Relaxed structures from a DFT study of the ligand transfer F* + SiH4 → H* + SiH3F, which hands H to a top Hf atom (originally bonded to 5 F and 3 O) on fluorinated monoclinic HfO2(-111), with 18.3 F per nm²

They can include metastable forms and reference structures, such as a clean host or a free molecule. Learned potentials proposed many of the starting structures, and made any amorphous part.

A slab (F48H4Hf36O48Si), relaxed in r2SCAN+rVV10 with the first 48 atoms held:
137
Lattice="11.8704 0 0 -4.9449 11.0328 0 0 0 27.5" pbc="T T F"
F 9.338 1.95 6.002
F 3.736 5.632 6
F -1.868 9.308 6
F 6.496 1.331 6.55
F 0.893 5.012 6.549
F 7.156 8.689 6.55
F 2.478 2.904 6.79
F 8.741 6.584 6.793
F 3.136 10.257 6.793
F -0.059 2.375 6.91
F 6.208 6.051 6.912
F 0.603 9.726 6.913
F 7.902 3.656 7.112
F 2.297 7.333 7.113
F -3.308 11.009 7.113
F 10.588 0.273 7.436
F 4.982 3.952 7.436
F -0.624 7.63 7.437
O 4.238 0.622 7.831
Hf 9.644 2.478 7.787
O -1.368 4.301 7.831
Hf 4.039 6.155 7.787
O 4.898 7.978 7.832
Hf -1.566 9.832 7.786
Hf 6.326 0.195 8.047
Hf 0.721 3.875 8.045
Hf 6.986 7.552 8.046
Hf 3.796 2.488 8.232
Hf -1.809 6.166 8.234
Hf 4.457 9.844 8.233
F 8.348 0.873 8.5
F 2.743 4.551 8.499
F -2.862 8.229 8.502
Hf 0.484 0.349 8.714
Hf 6.749 4.027 8.713
Hf 1.143 7.705 8.713
F 1.806 2.053 8.871
O 5.873 2.157 8.941
F 8.072 5.729 8.873
O 0.267 5.835 8.941
F 2.467 9.407 8.875
O 6.533 9.512 8.942
O -0.677 2.062 9.205
O 5.588 5.74 9.205
O -0.017 9.419 9.206
O 8.494 3.226 9.455
O 2.889 6.904 9.455
O -2.716 10.583 9.456
O 3.812 2.91 10.169
O -1.794 6.595 10.168
O 4.472 10.269 10.18
O 6.609 0.204 10.491
O 0.994 3.877 10.472
O 7.258 7.562 10.482
O 0.21 0.251 10.818
O 6.478 3.925 10.816
O 0.872 7.609 10.815
Hf 5.503 1.972 11.091
Hf -0.102 5.649 11.085
Hf 6.16 9.331 11.102
O 4.211 0.42 11.266
Hf -0.292 2.312 11.295
O -1.397 4.097 11.257
Hf 5.972 5.99 11.295
O 4.87 7.775 11.279
Hf 0.371 9.669 11.299
O 9.632 1.684 11.54
Hf 8.532 3.473 11.509
O 4.025 5.359 11.527
Hf 2.922 7.142 11.511
O -1.575 9.041 11.539
Hf -2.679 10.826 11.514
Hf 8.353 0.126 11.736
Hf 2.738 3.808 11.71
Hf -2.865 7.488 11.712
O 1.762 1.852 11.984
O 8.023 5.531 11.981
O 2.428 9.201 11.991
O 7.249 1.9 12.349
O 1.633 5.576 12.323
O -3.962 9.262 12.334
O 4.432 2.867 12.633
O -1.176 6.535 12.633
O 5.089 10.214 12.673
O -0.253 2.582 13.346
O 5.997 6.223 13.35
O 0.409 9.924 13.349
O 2.647 0.053 13.61
O 8.916 3.737 13.597
O 3.284 7.359 13.605
O 2.369 3.63 13.85
O -3.234 7.296 13.847
F 0.165 0.075 13.921
F 6.436 3.73 13.937
F 0.82 7.411 13.931
O 3.028 10.966 13.885
Hf 1.493 1.769 14.08
Hf 7.754 5.442 14.082
Hf 2.15 9.104 14.079
F 5.487 1.236 14.316
F -0.106 4.906 14.317
F 6.183 8.553 14.312
Hf 4.439 3.292 14.576
Hf -1.163 6.96 14.571
Hf 5.126 10.642 14.625
Hf 7.527 1.913 14.716
Hf 1.923 5.593 14.749
Hf -3.667 9.259 14.754
O 9.612 1.492 14.912
O -1.574 8.835 14.935
Hf -1.409 3.315 15.022
O 4.005 5.159 14.978
Hf 4.858 6.981 15.033
Hf -0.74 10.666 15.041
F 3.942 9.11 15.312
F 3.241 1.836 15.38
F -2.354 5.498 15.377
F 0.326 2.107 15.686
F 6.609 5.815 15.69
F 1.014 9.487 15.692
F 8.315 3.383 15.893
F 2.703 7.069 15.917
F -2.837 10.723 15.922
F 5.742 2.911 16.024
F 0.164 6.556 16.014
F 6.57 10.177 15.977
F 7.288 0.818 16.242
F 1.748 4.438 16.239
F 8.094 8.084 16.239
F 4.534 0.16 16.824
F -1.1 3.809 16.819
F 5.177 7.513 16.82
H 4.501 10.773 16.93
H 9.279 1.729 18.236
Si 9.307 0.254 18.325
H 3.108 10.731 18.867
H 5.549 10.812 19.065

A slab (F48H4Hf36O48Si), relaxed in r2SCAN+rVV10 with the first 48 atoms held:
137
Lattice="11.8704 0 0 -4.9449 11.0328 0 0 0 27.5" pbc="T T F"
F 9.338 1.95 6.002
F 3.736 5.632 6
F -1.868 9.308 6
F 6.496 1.331 6.55
F 0.893 5.012 6.549
F 7.156 8.689 6.55
F 2.478 2.904 6.79
F 8.741 6.584 6.793
F 3.136 10.257 6.793
F -0.059 2.375 6.91
F 6.208 6.051 6.912
F 0.603 9.726 6.913
F 7.902 3.656 7.112
F 2.297 7.333 7.113
F -3.308 11.009 7.113
F 10.588 0.273 7.436
F 4.982 3.952 7.436
F -0.624 7.63 7.437
O 4.238 0.622 7.831
Hf 9.644 2.478 7.787
O -1.368 4.301 7.831
Hf 4.039 6.155 7.787
O 4.898 7.978 7.832
Hf -1.566 9.832 7.786
Hf 6.326 0.195 8.047
Hf 0.721 3.875 8.045
Hf 6.986 7.552 8.046
Hf 3.796 2.488 8.232
Hf -1.809 6.166 8.234
Hf 4.457 9.844 8.233
F 8.348 0.873 8.5
F 2.743 4.551 8.499
F -2.862 8.229 8.502
Hf 0.484 0.349 8.714
Hf 6.749 4.027 8.713
Hf 1.143 7.705 8.713
F 1.806 2.053 8.871
O 5.873 2.157 8.941
F 8.072 5.729 8.873
O 0.267 5.835 8.941
F 2.467 9.407 8.875
O 6.533 9.512 8.942
O -0.677 2.062 9.205
O 5.588 5.74 9.205
O -0.017 9.419 9.206
O 8.494 3.226 9.455
O 2.889 6.904 9.455
O -2.716 10.583 9.456
O 3.812 2.91 10.169
O -1.794 6.595 10.168
O 4.472 10.269 10.18
O 6.609 0.204 10.491
O 0.994 3.877 10.472
O 7.258 7.562 10.481
O 0.21 0.251 10.818
O 6.478 3.925 10.816
O 0.872 7.609 10.815
Hf 5.504 1.972 11.091
Hf -0.103 5.649 11.085
Hf 6.16 9.331 11.102
O 4.211 0.42 11.266
Hf -0.292 2.312 11.295
O -1.398 4.097 11.257
Hf 5.972 5.99 11.295
O 4.869 7.775 11.279
Hf 0.371 9.669 11.299
O 9.633 1.684 11.54
Hf 8.532 3.472 11.509
O 4.026 5.359 11.527
Hf 2.922 7.142 11.511
O -1.576 9.042 11.538
Hf -2.68 10.827 11.514
Hf 8.353 0.126 11.736
Hf 2.739 3.808 11.71
Hf -2.865 7.488 11.712
O 1.762 1.852 11.984
O 8.023 5.531 11.981
O 2.429 9.201 11.992
O 7.249 1.899 12.349
O 1.633 5.576 12.322
O -3.962 9.261 12.335
O 4.433 2.866 12.634
O -1.176 6.535 12.632
O 5.089 10.214 12.672
O -0.252 2.584 13.346
O 5.997 6.225 13.35
O 0.409 9.926 13.349
O 2.645 0.052 13.611
O 8.914 3.736 13.598
O 3.282 7.357 13.604
O 2.37 3.63 13.849
O -3.234 7.296 13.847
F 0.165 0.076 13.92
F 6.437 3.73 13.939
F 0.818 7.412 13.93
O 3.029 10.966 13.886
Hf 1.492 1.77 14.08
Hf 7.754 5.442 14.081
Hf 2.149 9.104 14.078
F 5.49 1.237 14.32
F -0.107 4.909 14.315
F 6.184 8.556 14.313
Hf 4.44 3.293 14.577
Hf -1.164 6.96 14.571
Hf 5.126 10.64 14.624
Hf 7.531 1.913 14.717
Hf 1.925 5.594 14.745
Hf -3.665 9.261 14.751
O 9.616 1.49 14.913
O -1.572 8.836 14.933
Hf -1.408 3.317 15.023
O 4.006 5.16 14.975
Hf 4.859 6.981 15.032
Hf -0.74 10.667 15.043
F 3.942 9.106 15.308
F 3.242 1.835 15.379
F -2.356 5.499 15.376
F 0.325 2.106 15.687
F 6.609 5.814 15.69
F 1.015 9.491 15.692
F 8.322 3.381 15.898
F 2.704 7.068 15.916
F -2.835 10.723 15.922
F 5.74 2.916 16.028
F 0.162 6.559 16.015
F 6.57 10.183 15.978
F 7.295 0.825 16.247
F 1.75 4.439 16.235
F 8.093 8.086 16.237
F 4.532 0.162 16.825
F -1.087 3.829 16.812
F 5.181 7.516 16.818
H 4.459 10.721 16.946
H 9.496 1.775 18.11
Si 9.418 0.312 18.303
H 5.673 10.831 18.996
H 3.224 10.941 18.978

A slab (F48H4Hf36O48Si), relaxed in r2SCAN+rVV10 with the first 48 atoms held:
137
Lattice="11.8704 0 0 -4.9449 11.0328 0 0 0 27.5" pbc="T T F"
F 9.338 1.95 6.002
F 3.736 5.632 6
F -1.868 9.308 6
F 6.496 1.331 6.55
F 0.893 5.012 6.549
F 7.156 8.689 6.55
F 2.478 2.904 6.79
F 8.741 6.584 6.793
F 3.136 10.257 6.793
F -0.059 2.375 6.91
F 6.208 6.051 6.912
F 0.603 9.726 6.913
F 7.902 3.656 7.112
F 2.297 7.333 7.113
F -3.308 11.009 7.113
F 10.588 0.273 7.436
F 4.982 3.952 7.436
F -0.624 7.63 7.437
O 4.238 0.622 7.831
Hf 9.644 2.478 7.787
O -1.368 4.301 7.831
Hf 4.039 6.155 7.787
O 4.898 7.978 7.832
Hf -1.566 9.832 7.786
Hf 6.326 0.195 8.047
Hf 0.721 3.875 8.045
Hf 6.986 7.552 8.046
Hf 3.796 2.488 8.232
Hf -1.809 6.166 8.234
Hf 4.457 9.844 8.233
F 8.348 0.873 8.5
F 2.743 4.551 8.499
F -2.862 8.229 8.502
Hf 0.484 0.349 8.714
Hf 6.749 4.027 8.713
Hf 1.143 7.705 8.713
F 1.806 2.053 8.871
O 5.873 2.157 8.941
F 8.072 5.729 8.873
O 0.267 5.835 8.941
F 2.467 9.407 8.875
O 6.533 9.512 8.942
O -0.677 2.062 9.205
O 5.588 5.74 9.205
O -0.017 9.419 9.206
O 8.494 3.226 9.455
O 2.889 6.904 9.455
O -2.716 10.583 9.456
O 3.812 2.911 10.169
O -1.794 6.595 10.169
O 4.472 10.269 10.181
O 6.608 0.203 10.491
O 0.995 3.877 10.472
O 7.258 7.563 10.481
O 0.21 0.251 10.818
O 6.478 3.925 10.816
O 0.871 7.608 10.815
Hf 5.505 1.972 11.091
Hf -0.102 5.649 11.085
Hf 6.159 9.331 11.102
O 4.211 0.42 11.267
Hf -0.292 2.312 11.294
O -1.397 4.097 11.256
Hf 5.973 5.99 11.295
O 4.87 7.776 11.28
Hf 0.371 9.668 11.299
O 9.632 1.684 11.539
Hf 8.532 3.472 11.51
O 4.025 5.36 11.527
Hf 2.922 7.143 11.511
O -1.576 9.041 11.538
Hf -2.679 10.826 11.513
Hf 8.352 0.126 11.736
Hf 2.739 3.808 11.71
Hf -2.865 7.487 11.712
O 1.762 1.852 11.983
O 8.022 5.532 11.98
O 2.428 9.201 11.992
O 7.249 1.899 12.348
O 1.633 5.576 12.322
O -3.962 9.261 12.336
O 4.433 2.868 12.633
O -1.175 6.535 12.632
O 5.089 10.216 12.673
O -0.253 2.579 13.345
O 5.997 6.222 13.35
O 0.408 9.921 13.349
O 2.645 0.05 13.61
O 8.919 3.743 13.596
O 3.286 7.361 13.605
O 2.37 3.63 13.85
O -3.234 7.295 13.847
F 0.164 0.073 13.928
F 6.438 3.728 13.938
F 0.82 7.408 13.932
O 3.027 10.964 13.885
Hf 1.493 1.768 14.078
Hf 7.754 5.441 14.081
Hf 2.149 9.102 14.08
F 5.484 1.233 14.313
F -0.107 4.905 14.317
F 6.181 8.555 14.312
Hf 4.439 3.292 14.574
Hf -1.164 6.958 14.571
Hf 5.121 10.641 14.625
Hf 7.522 1.907 14.728
Hf 1.923 5.591 14.75
Hf -3.667 9.258 14.75
O 9.611 1.491 14.912
O -1.575 8.833 14.935
Hf -1.41 3.315 15.021
O 4.005 5.158 14.978
Hf 4.859 6.98 15.031
Hf -0.741 10.665 15.042
F 3.939 9.111 15.318
F 3.242 1.835 15.377
F -2.355 5.499 15.379
F 0.332 2.113 15.684
F 6.608 5.811 15.69
F 1.01 9.485 15.692
F 8.316 3.38 15.896
F 2.703 7.068 15.917
F -2.841 10.722 15.922
F 5.744 2.904 16.022
F 0.162 6.555 16.015
F 6.564 10.174 15.982
F 7.286 0.809 16.244
F 1.745 4.439 16.24
F 8.089 8.085 16.237
F 4.527 0.159 16.825
F -1.105 3.803 16.82
F 5.181 7.512 16.819
H 4.396 10.833 16.948
H 10.924 1.149 18.122
Si 9.914 0.084 18.302
H 5.569 9.867 18.804
H 8.785 0.546 19.136

A slab (F47HHf36O48), relaxed in r2SCAN+rVV10 with the first 48 atoms held:
132
Lattice="11.8704 0 0 -4.9449 11.0328 0 0 0 27.5" pbc="T T F"
F 9.338 1.95 6.002
F 3.736 5.632 6
F -1.868 9.308 6
F 6.496 1.331 6.55
F 0.893 5.012 6.549
F 7.156 8.689 6.55
F 2.478 2.904 6.79
F 8.741 6.584 6.793
F 3.136 10.257 6.793
F -0.059 2.375 6.91
F 6.208 6.051 6.912
F 0.603 9.726 6.913
F 7.902 3.656 7.112
F 2.297 7.333 7.113
F -3.308 11.009 7.113
F 10.588 0.273 7.436
F 4.982 3.952 7.436
F -0.624 7.63 7.437
O 4.238 0.622 7.831
Hf 9.644 2.478 7.787
O -1.368 4.301 7.831
Hf 4.039 6.155 7.787
O 4.898 7.978 7.832
Hf -1.566 9.832 7.786
Hf 6.326 0.195 8.047
Hf 0.721 3.875 8.045
Hf 6.986 7.552 8.046
Hf 3.796 2.488 8.232
Hf -1.809 6.166 8.234
Hf 4.457 9.844 8.233
F 8.348 0.873 8.5
F 2.743 4.551 8.499
F -2.862 8.229 8.502
Hf 0.484 0.349 8.714
Hf 6.749 4.027 8.713
Hf 1.143 7.705 8.713
F 1.806 2.053 8.871
O 5.873 2.157 8.941
F 8.072 5.729 8.873
O 0.267 5.835 8.941
F 2.467 9.407 8.875
O 6.533 9.512 8.942
O -0.677 2.062 9.205
O 5.588 5.74 9.205
O -0.017 9.419 9.206
O 8.494 3.226 9.455
O 2.889 6.904 9.455
O -2.716 10.583 9.456
O 3.81 2.913 10.171
O -1.794 6.591 10.172
O 4.472 10.271 10.172
O 6.601 0.201 10.478
O 0.996 3.877 10.478
O 7.262 7.559 10.478
O 0.212 0.252 10.816
O 6.476 3.929 10.815
O 0.871 7.606 10.816
Hf 5.503 1.972 11.089
Hf -0.101 5.649 11.09
Hf 6.164 9.327 11.089
O 4.212 0.419 11.271
Hf -0.289 2.31 11.295
O -1.395 4.097 11.275
Hf 5.972 5.99 11.295
O 4.87 7.775 11.267
Hf 0.369 9.665 11.297
O 9.633 1.685 11.541
Hf 8.527 3.47 11.512
O 4.026 5.36 11.535
Hf 2.924 7.146 11.514
O -1.578 9.039 11.536
Hf -2.68 10.826 11.515
Hf 8.342 0.132 11.718
Hf 2.738 3.806 11.719
Hf -2.867 7.487 11.716
O 1.768 1.849 11.991
O 8.024 5.534 11.984
O 2.421 9.206 11.989
O 7.242 1.902 12.328
O 1.639 5.578 12.329
O -3.967 9.258 12.334
O 4.433 2.863 12.641
O -1.174 6.54 12.64
O 5.091 10.217 12.639
O -0.244 2.554 13.344
O 5.998 6.229 13.351
O 0.396 9.903 13.354
O 2.651 0.045 13.611
O 8.887 3.729 13.605
O 3.312 7.402 13.607
F 0.17 0.053 13.945
O 2.37 3.62 13.864
F 6.432 3.728 13.949
O -3.236 7.298 13.86
F 0.832 7.401 13.944
O 3.025 10.975 13.86
Hf 1.492 1.757 14.096
Hf 7.75 5.443 14.081
Hf 2.151 9.11 14.086
F 5.5 1.213 14.319
F -0.102 4.894 14.313
F 6.159 8.568 14.316
Hf 4.448 3.282 14.578
Hf -1.159 6.956 14.579
Hf 5.104 10.634 14.575
Hf 7.522 1.899 14.777
Hf 1.914 5.572 14.774
Hf -3.689 9.255 14.767
O 9.615 1.47 14.961
Hf -1.42 3.296 14.996
O 4.007 5.15 14.974
Hf 4.852 6.977 15.038
O -1.6 8.826 14.974
Hf -0.749 10.651 15.036
F 3.256 1.826 15.383
F -2.346 5.486 15.373
F 3.91 9.178 15.379
F 0.33 2.148 15.695
F 6.605 5.802 15.693
F 1.001 9.478 15.693
F 8.35 3.364 15.93
F 2.713 7.063 15.911
F -2.898 10.745 15.911
F 5.786 2.857 16.017
F 0.173 6.54 16.017
F 6.435 10.214 16.015
F 7.368 0.745 16.264
F 1.763 4.432 16.271
F 8.02 8.105 16.257
H -1.071 3.839 16.69
F 4.511 0.146 16.819
F 5.172 7.504 16.82
